Calculated properties

## thermal ALD of Ni2Al3 on Al-terminated Ni2Al3(10-11) from Ni(CH2CHCH2)Cp, then Al(N(CH3)2)3, then H2, doses: 10 Pa for 2 s then 100 Pa for 10 s then 100 Pa for 10 s, with 5 s purges
a mean-field microkinetic model on r2SCAN+rVV10//rev-vdW-DF2 (worse than guessing on published processes) results
remark: this model missed its lab check; growth from the precursor alone may be false; the model has no sink for the precursor's carbon, so any that stays limits growth; no growth of Ni2Al3, with solid C favoured; that may be false, as this functional puts deposition too far uphill
net growth per cycle (GPC) of Al at 200 °C: 0.00 atoms/nm²
net growth per cycle (GPC) of Ni at 200 °C: 0.00 atoms/nm²
net growth per cycle (GPC) of Al at 300 °C: 0.00 atoms/nm²
net growth per cycle (GPC) of Ni at 300 °C: 0.00 atoms/nm²